First-principles data

Compound & Space group & Case & Functional & Remark & Result \\
\hline
orthorhombic In2PdCa & Cmcm, No. 63 & r²SCAN meta-GGA geometry, axes labelled b, c, a from longest to shortest & DFT (PBEsol) & - & average Fermi velocity 7.24 ×10⁵ m/s \\
SiO(a) → O(a) + Si(a) dissociation step on the Al/Rh-terminated RhAl(110) facet & - & - & optB88-vdW//rev-vdW-DF2 & the same calculation in rev-vdW-DF2 missed its lab check & energy barrier for the surface reaction from the adsorbed initial state 0.67 eV; TS energy vs. gas-phase reactant -2.06 eV \\
bare Cu(111) versus amorphous Ta2O5 with 4.7 OH per nm² & - & initial uptake of HfCl4 after the inhibitor acetylacetone (enol) (100 Pa; a full layer wherever it stays), precursor at 10 Pa & transition-state theory on optB88-vdW//r2SCAN+rVV10 (no better than guessing on published processes) & r2SCAN+rVV10 missed its lab check on sticking probabilities; first steps on ideal surfaces, not a film's selectivity; one patch of a glass that a learned potential made; the limits are for a further step that takes 1 s or no time; the slab has a lower form; this approach missed its lab check on selectivity; uptake on Cu(111) may be too high & lower bound on log10 of the ratio of uptake rates, Cu(111) to Ta2O5, at 150 °C -8.1; upper limit of log10 of the uptake rate on Cu(111) over that on Ta2O5 at 150 °C 0.0 \\
4H-SiC (P63mc) doped with arsenic to 1.3×10²¹ cm⁻³ (2.78% of the carbon sites) & - & neutral impurity under periodic boundary conditions, hexagonal-layer site surrounded by 4 Si, site-symmetry group 3m, cell held at the undoped r2SCAN lattice, without spin-orbit coupling & LAK on r2SCAN geometries & the same calculation in HSE06 missed its lab check; another form is close in energy, and other methods may prefer it & optical effective mass for the same electron doping modeled by a rigid Fermi-level shift in the undoped host 0.456 mₑ; unscreened ħω_p (undoped host, rigid bands, same electron concentration) 2.02 eV \\
surface-bound OH on the (111) facet of platinum & - & surface cell area 1.29 nm² & rev-vdW-DF2 & at best metastable in rev-vdW-DF2 & mean energy of formation per adsorbate from H2O(g) and H2(g) at 7.0 per nm² 0.45 eV; mean energy of formation per adsorbate from H2O(g) and H2(g) at 15.5 per nm² 0.58 eV \\
a shorted capacitor of wurtzite ZnO (0001) between N-ended TaN(111) electrodes & - & 8 cation planes thick, rock-salt TaN strained to fit the film, abrupt single-domain model & RPBE on r2SCAN+rVV10 geometries & not checked against measurements; an electrode reconstructed; sensitive to the k-mesh; carriers spilled into the film in r2SCAN+rVV10, so barriers and fields reflect a pinned band edge, not the interface & internal electric field along the film normal (positive along the polarization) 3.5 MV/cm \\
polar orthorhombic (Pca21) ZrO2 with Sr on 3.12% of the cation sites and compensating vacancies on 1.56% of the O sites & - & (001) film at 0% biaxial strain, one quasi-random Zr31SrO63 cell & r2SCAN+rVV10 & not checked against measurements & a-axis lattice constant 5.281 angstrom; b-axis length 5.066 angstrom; lattice constant c 5.106 angstrom \\
a 6-atom Rh cluster on α-cristobalite SiO2(101) with 2.4 OSiMe3 and 2.4 OH per nm² & - & lowest form found, unreacted with the surface & rev-vdW-DF2 & the same calculation in r2SCAN+rVV10 missed its lab check; an atom lies within the surface; may include a change of the surface itself; includes the cost of raising sunken adatoms to the surface; rests on an intact structure that is metastable against reacting with the surface & per-atom dissociation energy of the supported cluster into isolated adatoms 1.65 eV; energy cost of splitting off one atom as an isolated adatom 2.29 eV \\
Rh(111) with adsorbed CH2CHCHCHO & - & - & RPBE//rev-vdW-DF2 & the same calculation in rev-vdW-DF2 missed its lab check & formation energy referenced to gas-phase CH4, H2O and H2 5.15 eV \\
CH2CHCH2 adsorbed on Mo(110) precovered with 10.7 O per nm² & - & 1.12 nm² cell & r2SCAN+rVV10//rev-vdW-DF2 & the same calculation in rev-vdW-DF2 missed its lab check on clean surfaces; the layer rearranges into a higher form than its reference, and a lower one may exist; the layer has a lower arrangement that the search missed & formation energy w.r.t. CH4(g) + H2(g) 1.96 eV; coverage-induced change in adsorption energy from the clean surface (positive if weaker) 0.74 eV \\
m-hafnium(IV) oxide & - & interstitial C atom (C_i), spin state with total moment 0 μB for defect charge +2 and 1 μB for defect charge +1 & HISS + one-dimensional multiphonon theory with HSE06 coupling & from an extrapolated curve; other routes probably dominate; depends on where the coupling is taken; such values missed their lab check badly, and real capture can be far faster & direct nonradiative multiphonon electron capture cross section at T = 300 K, initial charge state +2 1.4e-16 cm² \\
removal of one chlorine atom from an isolated MgCl(SH) molecule to leave Mg(SH) & - & - & CCSD(T)//ωB97X-D3(BJ) & not checked against measurements & bond dissociation energy at 0 K 4.78 eV \\